{"compound": "(11-20)-oriented ZnHg4Se5 surface", "space_group": "R3m, rhombohedral", "system": "8.7 Å film", "method": "DFT (PBE)", "conduction band minimum below the vacuum level [eV]": 4.71}